Calculated properties

Formula; Space group; Case; Theory; Remark; Result
Cd8S4Se3Te; Pm, No. 6; [001] axis strained uniaxially by -1%; MACE-MPA-0+D3(BJ) (machine-learned potential); -; "energy difference ΔE with respect to the unstrained lattice 0.409 meV atom⁻¹; σ (uniaxial, tension positive) -0.470 GPa"
W4SSe7; P3m1, No. 156; under biaxial strain of +1% in the (0001) plane; GFN1-xTB (tight binding); -; "energy difference ΔE with respect to the unstrained lattice 2.397 meV atom⁻¹; mean in-plane normal stress in the tension-positive convention 2.010 GPa"
GeSi3O8; C2, No. 5; [010] axis strained uniaxially by +2.4%; SevenNet-l3i5+D3(BJ) (machine-learned potential); -; "energy difference ΔE with respect to the unstrained lattice 1.259 meV atom⁻¹; σ (uniaxial, tension positive) 1.201 GPa"
BiSbNb2Cl16; C2, No. 5; [010] axis strained uniaxially by +2%; PBE+D3(BJ); -; "energy difference ΔE with respect to the unstrained lattice 0.246 meV atom⁻¹; σ (uniaxial, tension positive) 0.200 GPa"
TiZrSn2O6; Pmm2, No. 25; [010] axis strained uniaxially by -1.5%; MACE-MPA-0 (machine-learned potential); -; "energy difference ΔE with respect to the unstrained lattice 0.993 meV atom⁻¹; σ (uniaxial, tension positive) -1.417 GPa"
Ti2CaBaO6; P4/mmm, No. 123; ε = +2.25% along [100], all other strain components zero; MACE-MPA-0 (machine-learned potential); -; "energy difference ΔE with respect to the unstrained lattice 5.404 meV atom⁻¹; σ (uniaxial, tension positive) 5.950 GPa"
Sn2NiCu3Ag2; Pm, No. 6; [010] axis strained uniaxially by -4.5%; PET-OMat-S (machine-learned potential); -; "energy difference ΔE with respect to the unstrained lattice 7.712 meV atom⁻¹; σ (uniaxial, tension positive) -3.216 GPa"
Ge5SiN8; R-3m; +2.25% biaxial strain in the (11-20) plane; PET-MAD-S 1.6+D3(BJ) (machine-learned potential); -; "energy difference ΔE with respect to the unstrained lattice 17.17 meV atom⁻¹; mean in-plane normal stress in the tension-positive convention 12.36 GPa"
Nb3Ta2HfC6; Cm, No. 8; under biaxial strain of -3% in the (100) plane; PET-MAD-S 1.6 (machine-learned potential); -; "energy difference ΔE with respect to the unstrained lattice 27.20 meV atom⁻¹; mean in-plane normal stress in the tension-positive convention -13.40 GPa"
AlGaIn2O6; Cm, No. 8; under biaxial strain of -0.5% in the (100) plane; MACE-MPA-0+D3(BJ) (machine-learned potential); -; "energy difference ΔE with respect to the unstrained lattice 0.356 meV atom⁻¹; mean in-plane normal stress in the tension-positive convention -0.972 GPa"
SnS2; I4/m; +0.75% uniaxial strain along [001]; DFT (LDA); -; "energy difference ΔE with respect to the unstrained lattice 0.377 meV atom⁻¹; σ (uniaxial, tension positive) 0.610 GPa"
GaIn3Te2Se2; P3m1, No. 156; [1-100] axis strained uniaxially by +0.5%; SevenNet-0+D3(BJ) (machine-learned potential); -; "energy difference ΔE with respect to the unstrained lattice 0.091 meV atom⁻¹; σ (uniaxial, tension positive) 0.189 GPa"
AlCu7Ag8; P3m1, No. 156; [11-20] axis strained uniaxially by +1.5%; PET-OMat-S (machine-learned potential); -; "energy difference ΔE with respect to the unstrained lattice 0.776 meV atom⁻¹; σ (uniaxial, tension positive) 1.044 GPa"
lanthanum zinc titanate; R-3, No. 148; under biaxial strain of -1% in the (0001) plane; CHGNet 0.3.0 (machine-learned potential); -; "energy difference ΔE with respect to the unstrained lattice 1.978 meV atom⁻¹; mean in-plane normal stress in the tension-positive convention -2.522 GPa"
BeCd3S3Se; R3m, No. 160; sheared by +3% between the [1-100] and [11-20] axes; SevenNet-0 (machine-learned potential); -; "energy difference ΔE with respect to the unstrained lattice 1.476 meV atom⁻¹; tangential stress 0.667 GPa"
15R-silicon carbide; -; under biaxial strain of -1.2% in the (0001) plane; PET-OMAD-S+D3(BJ) (machine-learned potential); -; "energy difference ΔE with respect to the unstrained lattice 5.505 meV atom⁻¹; mean in-plane normal stress in the tension-positive convention -7.363 GPa"
InNaSe2; R-3m, No. 166; [1-100] axis strained uniaxially by -1.2%; DFT-PBEsol; -; "energy difference ΔE with respect to the unstrained lattice 0.833 meV atom⁻¹; σ (uniaxial, tension positive) -0.894 GPa"
BiMgK; P4/nmm, No. 129; sheared by +1.5% between the [100] and [001] axes; DFT-PBE; -; "energy difference ΔE with respect to the unstrained lattice 0.233 meV atom⁻¹; tangential stress 0.147 GPa"
TiNb3Co8; P-4m2; -1.5% biaxial strain in the (001) plane; MACE-MPA-0 (machine-learned potential); -; "energy difference ΔE with respect to the unstrained lattice 4.753 meV atom⁻¹; mean in-plane normal stress in the tension-positive convention -4.076 GPa"
AlGa3InSb5; Imm2, No. 44; (001)-plane biaxial strain: +2.4%, cell clamped out of plane; DFT-PBE; doubtful; energy difference ΔE with respect to the unstrained lattice 10.07 meV atom⁻¹
SnZn2GeO6; R3, No. 146; [0001] axis strained uniaxially by +3%; MACE-MPA-0+D3(BJ) (machine-learned potential); -; "energy difference ΔE with respect to the unstrained lattice 6.319 meV atom⁻¹; σ (uniaxial, tension positive) 6.452 GPa"
β-quartz silica; -; under biaxial strain of +1% in the (0001) plane; Tersoff (force field); -; "energy difference ΔE with respect to the unstrained lattice 0.927 meV atom⁻¹; mean in-plane normal stress in the tension-positive convention 1.042 GPa"
GeSi7; I-42m, No. 121; under biaxial strain of -0.5% in the (001) plane; DFT-PBE; -; "energy difference ΔE with respect to the unstrained lattice 0.541 meV atom⁻¹; mean in-plane normal stress in the tension-positive convention -0.819 GPa"
Nb3Ta2N5; P-6m2, No. 187; under biaxial strain of -0.75% in the (0001) plane; PET-OMat-S (machine-learned potential); -; "energy difference ΔE with respect to the unstrained lattice 3.024 meV atom⁻¹; mean in-plane normal stress in the tension-positive convention -5.861 GPa"
CdMnGeO4; Imma; +2.4% biaxial strain in the (001) plane; MACE-MPA-0 (machine-learned potential); -; "energy difference ΔE with respect to the unstrained lattice 6.318 meV atom⁻¹; mean in-plane normal stress in the tension-positive convention 3.294 GPa"
zirconium titanate; Cmmm, No. 65; under biaxial strain of +0.5% in the (001) plane; PET-OMAD-S (machine-learned potential); -; "energy difference ΔE with respect to the unstrained lattice 0.584 meV atom⁻¹; mean in-plane normal stress in the tension-positive convention 1.642 GPa"
PdCo6; C2/m, No. 12; under biaxial strain of -2% in the (100) plane; PET-OMat-S (machine-learned potential); -; "energy difference ΔE with respect to the unstrained lattice 7.335 meV atom⁻¹; mean in-plane normal stress in the tension-positive convention -5.332 GPa"
WMoTe4; P-6m2; -1.5% biaxial strain in the (0001) plane; DFT (LDA); -; "energy difference ΔE with respect to the unstrained lattice 6.095 meV atom⁻¹; mean in-plane normal stress in the tension-positive convention -2.707 GPa"
Ge3Si3N8; R3, No. 146; under biaxial strain of -3.6% in the (0001) plane; DFT-PBE; doubtful; energy difference ΔE with respect to the unstrained lattice 45.99 meV atom⁻¹
ScIn4GaN6; P3m1; +0.5% biaxial strain in the (0001) plane; SevenNet-0 (machine-learned potential); -; "energy difference ΔE with respect to the unstrained lattice 0.488 meV atom⁻¹; mean in-plane normal stress in the tension-positive convention 1.025 GPa"
Al4Mo6Nb5Ta; C2, No. 5; (001)-plane biaxial strain: +2.4%, cell clamped out of plane; DFT-PBE; -; "energy difference ΔE with respect to the unstrained lattice 24.50 meV atom⁻¹; mean in-plane normal stress in the tension-positive convention 9.807 GPa"
cubic diamond (carbon); -; under biaxial strain of +3.6% in the (001) plane; vdW-DF-cx; -; "energy difference ΔE with respect to the unstrained lattice 47.77 meV atom⁻¹; mean in-plane normal stress in the tension-positive convention 36.24 GPa"